DFT results

Formula & Symmetry & Theory & Calculated minimum direct band gap [eV] \\
\hline
Sb(BF4)F4 & #14 & hybrid DFT (HSE06) & 6.81 \\